DFT results

formula	space group	system	functional	remark	result	experimental value
BiMnCuSe₃ (100) surface	P2₁/m	15.1 Å thick	HSE06 hybrid DFT	not the ground state	calculated bandgap 0.7 eV	-
Fe₃La₂ (101̄0) surface	P3̄m1	10.5 Å thick	DFT (PBEsol)	-	net magnetic moment μ 0.8 Bohr magnetons per atom	-
PtSeTe (010) surface	P2₁/m	9.8 Å thick	AM05	doubtful	density of states N(E) averaged over approximately EF ± 0.2 eV 0.391 states/eV per atom	-
In2Al3N5	C2	(100) surface, 10.9 Å film	r2SCAN meta-GGA	-	E_surf 2.8 J/m^2	-
CoHfSi (100) surface	P4/nmm	9.2 Å thick	r2SCAN meta-GGA	-	electron work function 4.0 eV	-
Ni₅PtFeMn	Pmmm	vanadium atom occupying a manganese lattice site, 1 in every 4 substituted	DFT (PBEsol)	-	substitutional energy -0.5 eV	-
Fe5Pt4Pd	P4/mmm	(101) surface, 10.6 Å film	HSE06 hybrid DFT	-	net magnetic moment μ 1.9 Bohr magnetons per atom	-
KHBr₂ (112̄0) surface	P6₃/mmc	7.7 Å thick	HSEsol	-	CBM depth below vacuum 1.5 eV	-
AlKS₂	C2/c	-	PBEsol+D3(BJ)	-	volume 24 Å³ per atom	-
Co₄Ir₈Mo₃Ta	Cm	-	r2SCAN meta-GGA	-	density of states N(E) averaged over approximately EF ± 0.4 eV 0.706 states/eV per atom; mixing energy relative to TaIr₂Co and MoIr₂Co in the Ama2 structure -3.457 meV per atom	-
Mo₃TaGe₄Si₄	Pm	Cᵢ⁰, pure-element reservoirs, 24-atom supercell	HSE06 hybrid DFT	doubtful: it includes the strain energy of another functional's geometry	formation energy E_f 2.7 eV	-
AlCuCr	P4/nmm	-	r2SCAN meta-GGA	-	density of states N(E) averaged over approximately EF ± 0.2 eV 0.349 states/eV per atom	-
BiIn₂Au₂ (100) surface	Cmc2₁	8.6 Å thick	r2SCAN+SOC	-	density of states N(E) averaged over approximately EF ± 0.2 eV 0.391 states/eV per atom	-
Ru₂NbZr	Fm3̄m	Zr_Ru⁰, simulation box of 32 atoms	r2SCAN meta-GGA	-	density of states N(E) averaged over approximately EF ± 0.4 eV 0.702 states/eV per atom	-
hcp Ag (101̄1) surface	-	6.6 Å thick	PET-OMAD-S (machine-learned potential)	-	E_surf 1.1 J/m^2	Ag (Fm-3m): mean surface energy = 1.14 J/m² (crystal-vapour)
In₆Co₄Ca (001) surface	I4̄2m	14.3 Å thick	HSE06 hybrid DFT	doubtful: it includes the strain energy of another functional's geometry	E_surf 1.1 J/m^2	-